1. skutterudite ThOs4As12: r2SCAN Th-site Vzz 0.00 ×10²¹ V/m², As-site Vzz -15.2 ×10²¹ V/m², EFG asymmetry (As) 0.37, magnitude of the As quadrupole coupling constant 114 MHz, highest NQR transition frequency for As 58.3 MHz
2. Sr2AgAu3Sn4 (space group P-4m2): r2SCAN Sr-site Vzz 2.12 ×10²¹ V/m², EFG asymmetry (Sr) 0.01, magnitude of the Sr quadrupole coupling constant 15.6 MHz, highest NQR transition frequency for Sr 2.61 MHz, Ag-site Vzz -2.32 ×10²¹ V/m², EFG asymmetry (Ag) 0.00
3. Zr2Fe3Al (space group R-3m): r2SCAN Al-site Vzz -1.16 ×10²¹ V/m², EFG asymmetry (Al) 0.00, magnitude of the Al quadrupole coupling constant 4.12 MHz, highest NQR transition frequency for Al 1.24 MHz
4. CaU3P4 (space group Cmmm): r2SCAN Ca-site Vzz 0.48 ×10²¹ V/m², EFG asymmetry (Ca) 0.05, magnitude of the Ca quadrupole coupling constant 0.469 MHz, highest NQR transition frequency for Ca 0.101 MHz
5. TlAg2ScF6 (space group R-3): r2SCAN Tl-site Vzz 6.00 ×10²¹ V/m², EFG asymmetry (Tl) 0.00, Ag-site Vzz 6.82 ×10²¹ V/m², EFG asymmetry (Ag) 0.00, Sc-site Vzz -0.46 ×10²¹ V/m², EFG asymmetry (Sc) 0.00
6. ordered Sc2Mg0.5Zn0.5Rh (space group R-3m): r2SCAN Mg-site Vzz -0.37 ×10²¹ V/m², EFG asymmetry (Mg) 0.00, magnitude of the Mg quadrupole coupling constant 1.79 MHz, highest NQR transition frequency for Mg 0.536 MHz, Rh-site Vzz -0.81 ×10²¹ V/m², EFG asymmetry (Rh) 0.00
7. CsCrGeTe3 (space group P21/m): r2SCAN+rVV10 Cs-site Vzz -7.07 ×10²¹ V/m², EFG asymmetry (Cs) 0.75, magnitude of the Cs quadrupole coupling constant 0.586 MHz, highest NQR transition frequency for Cs 0.118 MHz, Cr-site Vzz 0.66 ×10²¹ V/m², EFG asymmetry (Cr) 0.71
8. K2Pt(IO3)6 (space group R-3): r2SCAN K-site Vzz 1.59 ×10²¹ V/m², EFG asymmetry (K) 0.00, magnitude of the K quadrupole coupling constant 2.32 MHz, highest NQR transition frequency for K 1.16 MHz, I-site Vzz -55.5 ×10²¹ V/m², EFG asymmetry (I) 0.33